Within DFT-PBEsol, tetragonal (P42/nmc) ZrO2 with Al on 12.5% of the cation sites and charge-compensating vacancies on 3.12% of the O sites, the dopants clustered on neighbouring sites (stress-free, Zr28Al4O62 cell) (remark: not checked against measurements) is found to have a shortest edge of the pseudocubic cell of 5.052 Å, a middle edge of the pseudocubic cell of 5.052 Å and a longest edge of the pseudocubic cell of 5.168 Å.
Within harmonic transition-state theory on RPBE//rev-vdW-DF2, Mo(NH3)Cl5*-to-Mo(HCl)(NH2)Cl4* conversion on Mo/N-terminated beta-Mo2N(001) (remark: only an estimate, as no saddle converged) is found to have a log10 of the forward rate constant in s⁻¹ (200 °C) of -5.4, a log10 of the forward rate constant in s⁻¹ (300 °C) of -2.3, a log10 of the forward rate constant in s⁻¹ (400 °C) of -0.1 and a log10 of the backward rate constant in s⁻¹ (300 °C) of 6.7.
Within LAK on r2SCAN geometries, an O atom (bonded to 3 In and 1 Zn; 3.26 Å from the defect) at an O vacancy (charge 0; the missing O was bonded to 2 In and 2 Zn; nearest metals In at 1.6 Å, Zn at 1.9 Å, In at 2.2 Å, Zn at 2.7 Å and In at 3.8 Å) in amorphous oxide of In and Zn in the atomic ratio 5:1 (remark: such values missed their lab check; a learned potential made the glass; it may ionize in a larger cell) is found to have a quadrupole coupling C_Q of ¹⁷O of -1.78 MHz.
Within PW6B95-D3(BJ)//ωB97X-D3(BJ), the gas-phase reaction between GeH4 and NH2 yielding GeH3 and NH3 by abstraction is found to have a reaction enthalpy at 298 K of -89.4 kJ/mol.
Within PBEsol on HSE06 geometries, a complex of O-site N and O-site N in zircon (ZrSiO4) (charge +1, spin 1/2, about C1 symmetry, nucleus: Si with 3 O at 1.62 Å and 1 N at 1.77 Å, 2.57 Å from the atom with the most spin) (remark: a lower, rearranged state exists; the isotropic part lacks core polarization) is found to have an isotropic ²⁹Si hyperfine coupling a of -60.5 MHz and an axial ²⁹Si hyperfine coupling b (A∥ = a + 2b) of -6.37 MHz.
Within harmonic transition-state theory on RPBE//rev-vdW-DF2, the surface reaction Ir(CH2CHCH2)(CO)3_ads → Ir(CH2CHCH)(CO)3_ads + H_ads on single-crystal Ir(111) (remark: a bond is so stretched that an adsorbate may be little more than its pieces; a ligand is bound by another atom than usual; the barrier may be far too high, as the path may not begin at the reactant's lowest pose; it probably has a faster way to split) is found to have a log10 of the forward rate constant in s⁻¹ (200 °C) of 6.0, a log10 of the forward rate constant in s⁻¹ (300 °C) of 7.2 and a log10 of the forward rate constant in s⁻¹ (400 °C) of 8.2.
Within DFT-r2SCAN, interfacial diffusion of P at the Rh(111)/α-quartz SiO2(0001) coincidence interface with O termination (matched at 13:4 surface cells, rotated by 13.9°, SiO2 strained by -1.5% and -1.5%) (remark: this method missed its lab check; an idealized interface; metastable, as the host can rebuild around the defect) is found to have an energy of the P interstitial or interstitialcy above the most stable state of P there of 0.00 eV.
Within DFT-r2SCAN, Ba on Si's site in diamond cubic Si (Fd-3m) (charge +1, 1 unpaired electron, Ba relaxed off the site) is found to have a displacement of Ba from the lattice site of 0.91 Å.
the vapor-phase oxidative addition (OA) step RuCl4 + N2H4 → Ru(NH2)2Cl4 was studied in ωB97X-D3(BJ) (remark: a ground state's spin is unsure; spin-contaminated), where its transition-state entropy at 298 K and 1 bar (relative to the separated reactants, triplet path, step 2 of 2) equals -164.7 J/(mol K) and its zero-point contribution to the transition-state enthalpy (relative to the separated reactants, triplet path, step 2 of 2) equals -5.7 kJ/mol.
Within harmonic transition-state theory on rev-vdW-DF2, the reaction SiHCl3* → SiHCl2* + Cl* on Si-terminated C54-TiSi2(111) precovered with 3.9 (Cp) per nm² (1.82 nm² cell) (remark: this method missed its lab check on clean surfaces' barriers; the layer has a lower arrangement that the search missed) is found to have a log10 of the forward rate constant in s⁻¹ (200 °C) of -8.0, a log10 of the forward rate constant in s⁻¹ (300 °C) of -4.6, a log10 of the forward rate constant in s⁻¹ (400 °C) of -2.1 and a log10 of the reaction probability per collision from the gas (300 °C, if the layer doesn't block it) of -17.6.
Within DFT-r2SCAN, C on O's site in HfZrO4 (Pc) (on the O site with 1 Hf + 2 Zr neighbours at a mean 2.11 Å, net spin 1 μB at charge +1 and 0 μB at charge 0, in a metastable form at charge +1) (remark: one charge is never the lowest (negative U); such energies were too low in their lab check) is found to have a vertical emission energy if radiative (electron capture at charge +1) of 1.22 eV and a vertical photoionization energy (electron release from charge 0) of 3.27 eV.
Within DD-PBE0 on HSE06 geometries, a complex of O-site S and Ga-site In in β-Ga2O3 (charge +1, spin 1/2, on the O site with 3 Ga at a mean 1.91 Å and the Ga site with 6 O at a mean 2.00 Å, about C1 symmetry, nucleus: Ga with 5 O at 1.93 to 2.08 Å and 1 S at 2.34 Å, 2.34 Å from the atom with the most spin) (remark: this charge is never the stable one) is found to have a quadrupole coupling eQVzz/h of ⁶⁹Ga of -8.14 MHz and a net spin on the atom (in its Voronoi cell) of 0.000 electrons.
Al(CH3)2Cl* → Al(CH3)2* + Cl* on the Al-terminated Ni2Al3(10-11) surface was studied in harmonic transition-state theory on rev-vdW-DF2 (remark: this method missed its lab check on barriers), where its log10 of the forward rate constant in s⁻¹ (200 °C) equals 10.1, its log10 of the forward rate constant in s⁻¹ (300 °C) equals 10.5, its log10 of the forward rate constant in s⁻¹ (400 °C) equals 10.9, its log10 of the backward rate constant in s⁻¹ (300 °C, per site at unit coverages) equals 9.5 and its log10 of the reaction probability per collision from the gas (300 °C) equals 0.0.
Within RPBE//rev-vdW-DF2, the reaction Si2Cl6* → 2 SiCl3* on Si-terminated IrSi(011) (axes b < a < c) precovered with 7.6 Cl per nm² (1.57 nm² cell) (remark: the layer rearranges into a higher form than its reference, and a lower one may exist; only an estimate, as no saddle converged) is found to have an energy of the transition state relative to the gas-phase reactant of 6.09 eV.
N at the coincidence interface of Cu(111) with Ti(0001) (one solute atom per 0.66 nm², matched at 4:3 surface cells, rotated by 30°, Ti strained by -0.6% and -0.6%) was studied in DFT-r2SCAN (remark: this method missed its lab check; an idealized interface, with no sites tried inside the Ti; a lower, rearranged form isn't counted; the conductor would break within itself first), where its Rice-Wang change in the work of separation per solute atom (negative if embrittling) (solute on the Cu fracture surface) equals 3.30 eV and its change in the work of separation per area (solute on the Cu fracture surface) equals 0.80 J/m².
Within PBEsol ΔSCF on HSE06 geometries, an Al atom (bonded to 5 O at 1.79 to 1.98 Å; 3.4 Å from the defect's centre; 2.9 Å into the amorphous Al2O3 from the interface) at a Ge dangling bond (backed by three Ge) (charge +1; 0.3 Å into the Ge from the interface) in a stack of Al2O3/Ge(001) stack (remark: atoms' shifts narrowly missed their lab check; one small model of the interface; includes a wider rearrangement of the stack; the frozen core made Al's shifts 12% off in test molecules) is found to have a core-level Al 2p binding-energy shift (relative to the same atom without the defect) of 0.95 eV, an initial-state part of the Al 2p shift (relative to the same atom without the defect) of 1.11 eV and a final-state (screening) part of the Al 2p shift (relative to the same atom without the defect) of -0.16 eV.
Within DD-PBE0 on HSE06 geometries, a complex of Ga-site Zn and As-site Si in ZB GaAs (charge -1, spin 1/2, about C3v symmetry, nucleus: As with 4 Ga at 2.45 to 2.46 Å, 8.05 Å from the atom with the most spin, mean of 3 alike) is found to have a quadrupole coupling eQVzz/h of ⁷⁵As of -3.36 MHz and a net spin on the atom (in its Voronoi cell) of 0.013 electrons.
Within CCSD(T)//ωB97X-D3(BJ), the gas-phase dissociation As(NHMe)3 → As(NHMe)2 + NHMe (remark: not checked against measurements) is found to have a bond dissociation energy at 0 K of 2.83 eV.
Within HISS, substitutional F at the O site in a-InGaZnO with In:Ga:Zn = 10:1:1 (at an O site originally bonded to Ga at 1.86 Å, Ga at 1.87 Å, Zn at 1.97 Å) (remark: a learned potential made the glass; not checked against measurements; one site in one model; includes a lasting rearrangement of the glass) is found to have a Fermi level, counted upwards from the conduction band minimum, at which the ion takes two electrons and parts into a neutral O vacancy and a distant ion (charge +1) of 1.26 eV.
Within DFT-r2SCAN, a complex of Zr-site Sc and O-site F in monoclinic ZrO2 (P21/c, #14) (charge 0, on the O site with 3 Zr at 2.05 to 2.16 Å, atom: O with 3 Zr at 2.13 to 2.25 Å and 1 Sc at 2.18 Å, 2.2 Å from the defect) is found to have a Bader charge of O (ground state) of -1.36 e and a change in the Bader charge of O (from the perfect crystal) of 0.00 e.
the gas-phase dissociative electron attachment e⁻ + VH(OEt)3 → VH(OEt)2 + OEt⁻ was studied in ωB97M-V//ωB97X-D3(BJ) (remark: not checked against measurements), where its thermochemical threshold energy at 0 K equals 1.65 eV.
A Hf atom (in C9H16HfN2; bonded to 2 N and 6 C, and to 2 O of the surface) of the adsorbed product of the step O-Hf(C5H5)(NMe2)2* + O → O-Hf(C5H5)(NMe2)(NMeCH2)* + OH (earlier: HfCp(NMe2)3 binds at O-H and loses NMe2 as HNMe2) on (-111)-oriented monoclinic HfO2 after surface hydroxylation (2.3 × 10¹⁴ terminal and 2.3 × 10¹⁴ bridging OH groups/cm²) (coverage 0.76 per nm²) was studied in r2SCAN ΔSCF on r2SCAN+rVV10 geometries (remark: not checked against measurements; the product may have lower forms; less sure for a transition metal in a compound), where its core-level Hf 4f7/2 binding-energy shift (relative to Hf bonded to 3 N and 5 C in gaseous HfCp(NMe2)3) equals 0.49 eV, its initial-state part of the Hf 4f7/2 shift (relative to Hf bonded to 3 N and 5 C in gaseous HfCp(NMe2)3) equals 1.50 eV and its final-state (screening) part of the Hf 4f7/2 shift (relative to Hf bonded to 3 N and 5 C in gaseous HfCp(NMe2)3) equals -1.01 eV.
Within PBE0-D3(BJ) on r2SCAN+rVV10 geometries, the reaction Si-C + HCl → Si-Cl + H-C of one molecule with one Si-C bond in amorphous SiOCN (hydrogen content 11 at.%, cell composition Si40O40N18C10H14) (at one 2.03 Å bond picked for a low transition state, with the attacked Si bonded to 1 O, 1 N and 2 C, and the leaving C to 4 Si at angles of 99°, 115° and 116° to the bond) (remark: the glass is a bond-switching model) is found to have a computed gap of the cell at Γ (before the molecule comes) of 6.04 eV, a computed gap of the cell at Γ (with the molecule beside it, before it reacts) of 6.05 eV and a computed gap of the cell at Γ (in the product) of 6.03 eV.
A neutral S atom on Si's site in clean Si(001)-2×1 (2.36 nm² cell) was studied in rev-vdW-DF2//r2SCAN+rVV10 (remark: r2SCAN+rVV10 missed its lab check; includes a rearrangement of the surface; its electronic state is in doubt; the reference's carrier lies at the surface, so it depends on that one's depth), where its segregation energy from the ninth atomic layer to the third atomic layer (between the dimer rows) (negative if favourable) equals -0.19 eV.